DFT results

α-quartz GeO2(0001), 5.7 Å thick film by r2SCAN+SOC -> E_vac − E_VBM 8.5 eV
wurtzite AlP(10-10) [P6_3mc], 16.7 Å thick film by PBEsol -> E_vac − E_CBM 4.0 eV